Simulation summary

SnBSe$_3$ (space group P1, triclinic)
functional: r2SCAN+rVV10
isochoric specific heat at 298 K: 0.298 J/(g K)

SrLa2Te4 (space group I-42d)
functional: r2SCAN+rVV10
isochoric specific heat at 298 K: 0.195 J/(g K)

BaAg$_2$ZnF$_8$ (space group P$\bar{1}$, triclinic)
functional: DFT (r2SCAN)
isochoric specific heat at 298 K: 0.469 J/(g K)

InPO4·2H2O (space group P21/c)
functional: DFT (r2SCAN)
isochoric specific heat at 298 K: 0.658 J/(g K)

ZnC4N2S4O8F12 (space group P21/c)
functional: r2SCAN+rVV10
isochoric specific heat at 298 K: 0.768 J/(g K)

MnB$_2$S$_4$O$_{16}$ (space group P2$_1$/c, monoclinic)
functional: r2SCAN+U
isochoric specific heat at 298 K: 0.720 J/(g K)

Mg4P6ON12 (space group I-43m)
functional: DFT (r2SCAN)
isochoric specific heat at 298 K: 0.700 J/(g K)

AgMnF4 (space group P21/c)
functional: r2SCAN+U
isochoric specific heat at 298 K: 0.541 J/(g K)

LaNiBi (space group F$\bar{4}$3m, cubic)
functional: DFT (r2SCAN)
isochoric specific heat at 298 K: 0.180 J/(g K)

BiSbTe$_2$S (space group R3m, rhombohedral)
functional: r2SCAN+rVV10
isochoric specific heat at 298 K: 0.197 J/(g K)

Sr2MnAlO5 (space group Ima2)
functional: r2SCAN+U
isochoric specific heat at 298 K: 0.518 J/(g K)

arsenopyrite-type RuSbTe (space group P2$_1$/c, monoclinic)
functional: DFT (r2SCAN)
isochoric specific heat at 298 K: 0.202 J/(g K)

Na2MgSn (space group P63/mmc)
functional: DFT (r2SCAN)
isochoric specific heat at 298 K: 0.506 J/(g K)

Ca2Mn3O8 (space group C2/m)
functional: r2SCAN+U
isochoric specific heat at 298 K: 0.630 J/(g K)

matteuccite (NaHSO$_4$·H$_2$O)
functional: DFT (r2SCAN)
isochoric specific heat at 298 K: 1.02 J/(g K)

Ag$_3$PdF$_6$ (space group P2$_1$/c, monoclinic)
functional: DFT (r2SCAN)
isochoric specific heat at 298 K: 0.418 J/(g K)